Calculated properties

Q: What does rev-vdW-DF2 give for monoclinic ordered Ge₁.₂₅Si₁.₇₅C (Pm)?
A: The calculated band gap is 0.00 eV.

Task: estimate the DFT (r2SCAN) result for Nb2Ta5 (I4/mmm).
Answer: calculated band gap 0.00 eV

Task: estimate the hybrid DFT (HSE06) result for orthorhombic intermetallic MnPt₄Li₃ (Pmmm).
Answer: calculated band gap 0.00 eV

Q: What does hybrid DFT (HSE06) give for rhombohedral intermetallic YCo₂NiGa₄ (R3̄m) (uniaxial ε_[0001] = -1.5%, ε⊥ = 0)?
A: The calculated band gap is 0.00 eV.

Q: What does DFT-PBEsol give for rhombohedral intermetallic MgMnRu₂ (R3̄m)?
A: The calculated band gap is 0.00 eV.

Q: What does hybrid DFT (HSE06) give for cubic Pb₆SnO₈ (lead tin oxide) (Fm3̄m)?
A: The calculated band gap is 0.55 eV.

Q: What does hybrid DFT (HSE06) give for ScPtCuZn (F-43m)?
A: The calculated band gap is 0.00 eV.

Q: What does GW (G₀W₀@HSE06) give for SnH8 (I-4m2) (at 1 GPa)?
A: The calculated band gap is 8.77 eV.